Computed values

EAM (force field) predicts that MoW2Ta (P2/m) (+1.5% biaxial strain in the (001) plane) has a cell volume per atom of 16.6 Å³/atom.